Simulation summary

We ran HISS on nitrogen vacancy near the interface of (0001)-oriented Al0.25Ga0.75N with Al2O3 (Al0.25Ga0.75N side of interface 2, the N-face (000-1) of Al0.25Ga0.75N facing Al2O3, 6.1 Å in, 1 Al and 3 Ga neighbours) (remark: one site in one model; the same calculation in HSE06 missed its lab check) and found that its effective correlation energy U (charge +2) is -0.18 eV, its effective correlation energy U (charge +1) is 2.76 eV and its effective correlation energy U (charge 0) is 0.20 eV.

We ran hybrid DFT (HSE06) on a Ta–Al defect pair (Ta_Hf–Al_Hf) in ordered Hf0.5Zr0.5O2 (No. 7) (ordered alloy, lowest-energy configuration for each charge state) (remark: the supercell may bias an open shell's anisotropy; not checked against measurements) and found that its slope of the formation energy with tensile biaxial strain in the (001) plane (charge +1, Fermi level at the valence band top) is 112 meV/% and its slope of the formation energy with tensile strain under uniaxial stress along [100] (charge +1, Fermi level at the valence band top) is -6 meV/%.